Calculated properties

Compound, Symmetry, Theory, Remark, Enthalpy of formation [eV per atom]
Hf4CN3, "P-3m1, no. 164", MACE-MPA-0 (machine-learned potential), -, -1.55
Zr2CoNiGe2, Pmc21, DFT (LDA), doubtful: it includes the strain energy of another functional's geometry, -0.83